* Ga4As3Sb (Pmm2), neutral vacancy on the Ga sublattice (V_Ga) (next to 4 As), 32-atom cell, from the pure elements: PBEsol (remark: doubtful) E_form 3.05 eV